GGA-PBEsol gives the band of the umbrella of CH3 bonded to N (one mode per cell) at the reacting site before the step O-Hf(NEtMe)(OH)2* + H2O → O-Hf(OH)3* + HNEtMe (earlier: Hf(NEtMe)4 binds at O-H and loses NEtMe as HNEtMe, then H2O replaces the grafted group's NEtMe with OH, releasing HNEtMe (twice)) on alpha-cristobalite SiO2 (101) surface carrying 4.9 × 10¹⁴ single silanols/cm² (simulation cell of 1.6 nm²) (remark: not checked against measurements; rough, from few k-points) an infrared intensity (per cell, summed over both in-plane directions) of 1.3 km/mol.
GGA-PBEsol predicts that the band of the wag of NH2 bonded to Si (2 modes per cell) at the reacting site before the step N-H* + Hf(NEtMe)4 → N-Hf(NEtMe)3* + HNEtMe on (2×1)-reconstructed Si(100) surface with each dimer capped by one NH2 and one H and all NH2 on the same side of the row (simulation cell of 1.2 nm²) (remark: not checked against measurements; rough, from few k-points) has an infrared intensity (per cell, summed over both in-plane directions) of 450 km/mol.
r2SCAN+rVV10 gives the band of the rock of NH2 bonded to two Si (one mode per cell) at the reacting site after the step N-MoCl4* + NH3 → N-MoCl3(NH2)* + HCl (earlier: MoCl5 binds at N-H and loses Cl as HCl; one surface proton had also moved) on NH2/NH-terminated β-Si3N4(0001) (6.0 NH2 nm⁻², 6.0 NH nm⁻²) (simulation cell of 1.5 nm²) (remark: not checked against measurements; the product may have lower forms) an infrared intensity (per cell, field normal to the surface) of 3.8 km/mol.
GGA-PBEsol gives the band of the wag of H bonded to Hf and Si (mixed with the bend of SiH bonded to Hf and two O; bend of OH bonded to two Hf; the higher in wavenumber of 2 such; one mode per cell) at the reacting site after the step O-H* + SiH3(NSi2H6) → O-SiH3* + disilazane on hydroxylated (-111)-oriented monoclinic HfO2 surface with 2.3 × 10¹⁴ terminal and 2.3 × 10¹⁴ bridging OH per cm² (simulation cell of 1.3 nm²) (remark: not checked against measurements; the product may have lower forms) an infrared intensity (per cell, field normal to the surface) of 1.1 km/mol.
rev-vdW-DF2 predicts that the band of the skeletal bend at C bonded to O, Ru and W (mixed with the skeletal bend at W bonded to four C and four Ru; the lower in wavenumber of 2 such; one mode per cell) at the reacting site after the step W(CO)5* → W(CO)4* + CO* (earlier: W(CO)6 dissociates at its bond to CO) on bare Ru(0001) (1.0 nm² cell) (remark: not checked against measurements; the product may have lower forms) has an infrared intensity (per cell, field normal to the surface) of 0.1 km/mol.